Crystal & Symmetry & Case & Functional & Remark & Result & experiment \\
\hline
Be$_2$Cd$_3$STe$_4$ & Imm2 & - & PBEsol+D3(BJ) & doubtful: it includes the strain energy of another functional's geometry & mixing energy relative to Be$_5$STe$_4$ and Cd$_5$STe$_4$ in the Imm2 structure 10.42 meV atom⁻¹ & - \\
cubic antiperovskite Ca$_3$SnO & - & - & MACE-MPA-0 (machine-learned potential) & - & enthalpy of formation -1.69 eV per atom & - \\
HfZrSe$_2$Te$_2$ & Pm & - & optB88-vdW & - & calculated bandgap 0.00 eV & - \\
trigonal Pt3TeSSe4 & P3m1, #156 & - & r²SCAN+rVV10 & - & average DOS within approximately ±0.2 eV of the Fermi level 0.211 states/eV per atom & - \\
Rh$_3$Zn$_2$Sb & P$\bar{3}$m1 & +1% uniaxial strain along [11-20] & PBEsol+DMFT & - & maximum PM-phase persistent d-shell moment 0.070 μB; largest instantaneous d-shell magnetic moment 1.093 μB; quasi-particle mass in units of the bare band mass 1.105 & - \\
brownmillerite Sr$_2$In$_2$O$_5$ & Ima2 & +2% uniaxial strain along [001] & HSE06 & - & calculated direct band gap 2.351 eV & - \\
SrHgSi & P6$_3$/mmc & +2.4% uniaxial strain along [0001] & r²SCAN & doubtful: the k-mesh, or the interpolation on it, may be too coarse; without LO-TO splitting & highest-frequency Γ mode without LO–TO splitting 258 1/cm & - \\
HfPb$_2$GeO$_8$ & Pmmm & - & r²SCAN-L & - & mean atomic volume 12.7 A^3/atom & - \\
CoWP$_2$ & P6$_3$/mmc & - & r²SCAN & - & resistivity ρ at 300 K 26.8 μΩ cm & - \\
MoCuZn$_2$ & P4/mmm & - & r²SCAN & - & mean atomic volume 13.5 A^3/atom & - \\
In$_2$Ga$_3$P$_5$ & R3m & - & PET-OMAD-S (machine-learned potential) & - & mean atomic volume 22.2 A^3/atom & - \\
yttrium(III) bromide (YBr$_3$) & C2/m & - & HSE06+D3 & - & mean atomic volume 36.6 A^3/atom & - \\
Mn$_2$GaBi$_3$ & P$\bar{4}$m2 & - & PET-OMat-S (machine-learned potential) & - & K$_0$ 59 GPa & - \\
MgZnHfTiN$_4$ & P2/m & +2.4% biaxial strain in the (001) plane & PBEsol & without LO-TO splitting & highest-frequency Γ mode without LO–TO splitting 661 1/cm & - \\
CdTlPSe & R3m & - & PBEsol & doubtful: the gap is so narrow that the bands may be crossed or inverted & calculated bandgap 0.02 eV & - \\
La2Se3 & Pnma & - & MACE-MPA-0+D3(BJ) (machine-learned potential) & - & enthalpy of formation -2.12 eV per atom & La2Se3 (I-43d): formation enthalpy -933.5 kJ/mol \\